compound & symmetry & functional & shortest H–O bond length [Å] & shortest N–H bond length [Å] & shortest P–O bond length [Å] & shortest Co–O bond length [Å] \\
\hline
NH$_4$CoPO$_4$·H$_2$O & Pmn2$_1$, no. 31 & r²SCAN+U+rVV10 & 0.98 & 1.03 & 1.52 & 2.05 \\